{"formula": "AgCu7", "sg": "Fmmm, no. 69", "case": "Zn at the Ag position, substituted fraction x = 1/4", "xc": "vdW-DF2", "electronic density of states near the Fermi level (within about 0.4 eV) [states/eV per atom]": 0.308}
{"formula": "Y7Ga3N2", "sg": "P2/m, no. 10", "case": "Al at the Ga position (16-fold site), substituted fraction x = 1/6", "xc": "DFT (PBEsol)", "electronic density of states near the Fermi level (within about 0.4 eV) [states/eV per atom]": 0.486}
{"formula": "Zr3C2", "sg": "R-3m", "xc": "r2SCAN meta-GGA", "cell parameter a [Å]": 3.340, "c-axis length [Å]": 24.40, "mass density [g/cm^3]": 6.289, "mean nearest-neighbour distance [Å]": 2.291, "min. internuclear distance [Å]": 2.266}
{"formula": "CdI2-type TiTe2", "case": "Ge at the Ti position, 25% Ge doping", "xc": "LDA (VWN)", "electronic density of states near the Fermi level (within about 0.4 eV) [states/eV per atom]": 0.562}
{"formula": "La3AgAl3Ge2", "sg": "P31m, no. 157", "case": "neutral Al vacancy, 27 atoms per supercell, pure elements as reference", "xc": "HSE06 hybrid DFT", "remark": "doubtful: it includes the strain energy of another functional's geometry", "energy of formation [eV]": 1.10}
{"formula": "Ti2Pt", "sg": "I4/mmm", "case": "neutral N interstitial, 27-atom cell", "xc": "SOGGA", "electronic density of states near the Fermi level (within about 0.4 eV) [states/eV per atom]": 0.788}
{"formula": "Rb2Bi2O5", "sg": "P1", "xc": "DFT (PBEsol)", "Poisson's ratio (Hill)": 0.269, "aggregate compressional wave velocity VP [km s⁻¹]": 2.760, "isotropic aggregate VS [km s⁻¹]": 1.551, "Debye temperature from elastic wave velocities [K]": 187.0}
{"formula": "rhombohedral BaTiO3", "case": "Mg at the Ba position, substituted fraction x = 1/9", "xc": "HSE06 hybrid DFT", "calculated width of the largest electronic gap close to EF [eV]": 4.120, "calculated energy gap between occupied and unoccupied states [eV]": 4.120, "experiment": "undoped BaTiO3 (perovskite, P4mm): band gap 3.3 eV (approximate)"}
{"formula": "AgAlSeS", "sg": "I2_12_12_1, no. 24", "xc": "PET-OMat-S (machine-learned potential)", "highest Γ-point phonon frequency of the simulation cell [cm-1]": 406.6}
{"formula": "HfTi5C3N3", "sg": "P4mm", "xc": "DFT (PBEsol)", "electronic density of states near the Fermi level (within about 0.4 eV) [states/eV per atom]": 0.316}
{"formula": "Rh3Al(100)", "sg": "I4/mmm, no. 139", "case": "5.7 Å thick film", "xc": "PET-MAD-S 1.6 (machine-learned potential)", "surface energy [J m⁻²]": 2.37}
{"formula": "Co2AlGe2", "sg": "P-3m1, no. 164", "case": "neutral Al vacancy, 30 atoms per supercell, pure elements as reference", "xc": "BEEF-vdW", "remark": "doubtful: it includes the strain energy of another functional's geometry", "energy of formation [eV]": 1.90}
{"formula": "TaV5C6(010)", "sg": "C2/m, no. 12", "case": "13.3 Å thick film", "xc": "HSE06 hybrid DFT", "work function φ [eV]": 4.36}
{"formula": "ordered In0.25Ga0.75As0.375Sb0.625", "sg": "Fmm2, no. 42", "case": "neutral Ga-on-In antisite defect, 32 atoms per supercell, pure elements as reference", "xc": "DFT-LDA", "remark": "doubtful: it includes the strain energy of another functional's geometry", "energy of formation [eV]": 0.02}
{"formula": "Pb5CdSe3Te3", "sg": "P3m1, no. 156", "case": "Sb at the Te position (site 3 of 3), substituted fraction x = 1/12", "xc": "HSE06 hybrid DFT", "remark": "doubtful: the k-mesh, or the interpolation on it, may be too coarse", "calculated width of the largest electronic gap close to EF [eV]": 0.801}
{"formula": "LaAu2ZnGa", "sg": "I-4m2, no. 119", "case": "Ni at the Au position, substituted fraction x = 1/10", "xc": "HSE06 hybrid DFT", "electronic density of states near the Fermi level (within about 0.4 eV) [states/eV per atom]": 0.513}